Calculated properties

## Li7Mn4RhO12 (space group C2, no. 5)
rSCAN results
remark: doubtful: it includes the strain energy of another functional's geometry
formation energy from the elements: -2.13 eV atom⁻¹

## Mn3AgN (space group P-4m2, no. 115)
DFT (PBEsol) results
remark: doubtful: it includes the strain energy of another functional's geometry
formation energy from the elements: -0.14 eV atom⁻¹